Simulation summary

Calculations on a Co atom occupying a Ni lattice site in cubic ScNi4Ga (No. 216) (1 in 16) with r2SCAN yield a DOS within ~0.4 eV of E_F of 0.759 states/eV per atom.